Calculated properties

Calculations on a freestanding NW (wire axis ∥ [0001], D = 0.65 nm) of tantalum disilicide (#180) (15 atoms per unit cell, composition Ta5Si10) with PBEsol on rescaled r²SCAN geometries (remark: this method missed its lab check on elements' work functions; partly reconstructed from the ideal cut) yield a work function Φ of 4.46 eV. With harmonic transition-state theory on RPBE//rev-vdW-DF2, we obtain for the reaction NH2NH* → NH2N* + H* on Ir(100) a base-10 logarithm of the forward reaction rate constant in s⁻¹ at 200 °C of 6.0, a base-10 logarithm of the forward reaction rate constant in s⁻¹ at 300 °C of 7.5, a base-10 logarithm of the forward reaction rate constant in s⁻¹ at 400 °C of 8.6 and a log10(k_rev/s⁻¹) at 300 °C, per site at unit coverages of 2.8.